compound; symmetry; case; method; computed energy gap [eV]
LiBiTi2O6; R3; +1.5% biaxial strain in the (0001) plane; GGA-PBEsol; 2.69
monoclinic AlGaNP; Cm; biaxial ε∥ = +0.8%, (001) plane; r²SCAN; 0.52